Calculated properties

crystal  space group  system  method  remark  result
Zr4HF3  I-42m  -  DFT (LDA)  -  density of states within about 0.4 eV of the Fermi level 0.628 states/eV per atom
(100) FeAsO4 surface  Pmn2_1  d_slab = 5.8 Å  DFT-HSE06  not the ground state  ionization energy 8.8 eV
CoSeBr  C2/m  -  r²SCANh  -  computed band gap 1.7 eV
Pt5NiGe4  Amm2  (010) surface, 3.5 Å film  DFT-HSE06  -  ionization energy 5.1 eV
NaAgGa2Te4  I-42m  -  DFT-PBEsol  -  formation energy -0.3 eV/atom
AgGaTe2  R3m  (11-20) surface, 4.4 Å film  rMS-RPBEl  -  ionization energy 5.5 eV
TaRuCoAl  F-43m  Si substituting for Al, 1 in 8  r²SCAN+rVV10  -  density of states within about 0.4 eV of the Fermi level 0.348 states/eV per atom; spin polarisation near the Fermi level 97.35 %; net spin moment of the cell 9 μB; largest spin moment on one atom 1.223 μB
Sr3SiO5  P4/ncc  Se_O center (5-fold site), 1 in every 20 substituted  DFT-HSE06  -  lattice constant a 7.251 Å; lattice constant c 10.78 Å; mean distance from the doped site to its 5 nearest neighbours 2.858 Å; change in volume per atom 6.615 %
InGa3AsSb3  Cm  -  DFT-PBEsol  -  volume 29 Å³/atom
(010) PtPd5GeSi2 surface  Amm2  d_slab = 16.7 Å  SevenNet-l3i5 (machine-learned potential)  -  surface energy 1.2 J/m2
Hg2Mg2BeSe3Te2  Cm  -  DFT-PBEsol  -  formation energy -0.6 eV/atom
(11-20) RbNiInCl6 surface  P312  d_slab = 6.3 Å  DFT-PBEsol  -  largest spin moment on one atom 1.440 μB
Sc2GeS  R-3m  Cl_S center, 1 in every 7 substituted  DFT-PBEsol  -  density of states within about 0.4 eV of the Fermi level 0.327 states/eV per atom
Ir3Zn7  C2/m  -  DFT-r2SCAN  -  volume 14 Å³/atom
PdSnSe4  C2/m  sheet, 1 layer  DFT (LDA)  -  computed smallest direct gap 0.697 eV
YV2Al4  I4/mmm  -  PET-OMat-S (machine-learned potential)  -  lowest optical phonon at the zone centre (negative if imaginary) 135.8 cm⁻¹
AuAsSe  Pca21  -  r²SCAN+D3(BJ)  -  volume 23 Å³/atom
(110) Nb8Au surface  I4/mmm  d_slab = 13.7 Å  DFT-r2SCAN  -  mean distance to the nearest neighbour 2.797 Å; distance between the film's outermost nuclei 11.45 Å; shortest distance between two atoms 2.753 Å
Ru4Zn2SnGe  P4/mmm  -  BEEF-vdW  -  density of states within about 0.4 eV of the Fermi level 0.919 states/eV per atom
Nb2IrCo3  P6_3/mmc  -  DFT-PBEsol  without LO-TO splitting  highest zone-center phonon frequency 362 cm-1
Ni2As  Fm-3m  (111) surface, 9.3 Å film  DFT-HSE06  -  work function 4.9 eV
TlSe-type KInS2  I4/mcm  Vac_K^{0} center, supercell size: 32 atoms  EV93  -  computed widest gap near the Fermi level 2.963 eV; computed gap between filled and empty levels 0.000 eV
Sr2WO5  C2  -  DFT-PBEsol  -  bulk modulus 63 GPa
Pa3P4  I-43d  Cl_P center, 1 in every 16 substituted  DFT-r2SCAN  -  density of states within about 0.4 eV of the Fermi level 1.377 states/eV per atom